Within r2SCAN, tetragonal diiron arsenide in P4/nmm is found to have a vibrational free energy at 50 K of 32 meV atom⁻¹, a vibrational free energy at 100 K of 28 meV atom⁻¹, a vibrational free energy at 200 K of 10 meV atom⁻¹, a vibrational free energy at 298 K of -18 meV atom⁻¹, a vibrational free energy at 600 K of -149 meV atom⁻¹ and a vibrational free energy at 1000 K of -381 meV atom⁻¹.